DFT results

Calculations on the (100) orthorhombic ZnMg3O4 surface (Imm2) (5.2 Å film) with vdW-DF-C09 yield an IP of 5.14 eV. Calculations on the (010) monoclinic InSb3Se6 surface (P2_1/m) (8.2 Å film) with N12 yield an IP of 4.87 eV. With DFT (LDA), we obtain for the (001) monoclinic NbAlO4 surface (P2/c) (9.7 Å film) an IP of 7.07 eV. With DFT-r2SCAN, we obtain for the (010) surface of HgZn4S2Te3 (Cm) (4.1 Å film) an IP of 5.82 eV. With DFT-r2SCAN, we obtain for the (010) monoclinic Y2Ba2O5 surface (C2/m) (4.3 Å film) an IP of 3.73 eV. Calculations on the (100) tetragonal InTlF3 surface (I4/mmm) (8.6 Å film) with HISS yield an IP of 6.45 eV. With DFT-PBEsol, we obtain for the (100) orthorhombic SnAg2STe2 surface (Cmc2_1) (6.6 Å film) an IP of 5.26 eV. Calculations on the (11-20) surface of GaBN2 (P3m1) (5.7 Å film) with DFT-PBEsol yield an IP of 5.23 eV. With SCAN+rVV10, we obtain for the (010) monoclinic ZrCu2Na2S4 surface (C2/m) (7.4 Å film) an IP of 5.04 eV. With DFT-r2SCAN, we obtain for the (100) orthorhombic ZnCd2S2Te surface (Imm2) (4.1 Å film) an IP of 5.73 eV. With DFT-HSE06, we obtain for the (100) tetragonal Zn3Mg2Se5 surface (I-4m2) (8.1 Å film) an IP of 6.57 eV. With HSE03, we obtain for the (110) tetragonal Al3Ga2N5 surface (I4/mmm) (8.2 Å film) an IP of 5.00 eV. Calculations on the (010) cotunnite HfO2 surface (4.9 Å film) with HISS+SOC yield an IP of 9.26 eV. With rVV10, we obtain for an isolated sheet of monoclinic Sn3Ge2Se10 (C2/m) (1 layer) an IP of 5.95 eV. Calculations on the (110) surface of Pb3Sn2SeTe4 (I4/mmm) (6.3 Å film) with DFT-HSE06 yield an IP of 4.33 eV. With DFT-HSE06, we obtain for a sheet of Au2BrI (remark: doubtful) an IP of 5.30 eV.